Simulation summary

With TASK, we obtain for near-interface oxygen vacancy in a-Al2O3/a-SiO2 (1.2 Å into the amorphous Al2O3 from interface 1, at a site bonded to 3 Al) (remark: one site in one model; a metastable level in HSE06; the same calculation in HSE06 missed its lab check) a transition level above valence band of amorphous Al2O3 (+1/0) of 2.91 eV.
With r2SCAN+rVV10, we obtain for butanal adsorbed on diamond(100)-(2×1), with one H on each dimer atom (coverage 0.99 per nm², intact) a net Bader charge on the adsorbate of -0.02 e and a vacuum level shift on adsorption of -0.17 eV.
Calculations on the gas-phase reaction Pb(NEtMe)2 → Pb(NEtMe) + NEtMe with a collision-limit estimate on PBE0-D3(BJ) (remark: not checked against measurements) yield a log10 of an upper bound on the high-pressure rate constant in s⁻¹ (200 °C) of 0.4, a log10 of an upper bound on the high-pressure rate constant in s⁻¹ (300 °C) of 3.8 and a log10 of an upper bound on the high-pressure rate constant in s⁻¹ (400 °C) of 6.2.
With harmonic transition-state theory on RPBE//rev-vdW-DF2, we obtain for the reaction Al(CH3)Cl2* → AlCl2* + CH3* on Al/Ni-terminated NiAl(110) a log10 of the forward rate constant in s⁻¹ (200 °C) of 4.7, a log10 of the forward rate constant in s⁻¹ (300 °C) of 6.1, a log10 of the forward rate constant in s⁻¹ (400 °C) of 7.0, a log10 of the backward rate constant in s⁻¹ (300 °C, per site at unit coverages) of 11.0 and a log10 of the reaction probability per collision from the gas (300 °C) of -6.1.